According to r2SCAN+rVV10, a surface W atom (bonded to 10 W, and to Ta of the adsorbate; 0.1 Å below the adsorbate-free surface's top heavy atom) beside intact adsorbed TaCl5 on bare W(110) (coverage 0.88 per nm²) (remark: partly dissociated, with a bond stretched by over 18%; at best metastable, as a reacted form is lower) has a length of the shortest tungsten–tungsten bond of 2.64 Å, a length of the longest tungsten–tungsten bond of 3.19 Å and a surface–adsorbate W–Ta bond length of 2.58 Å.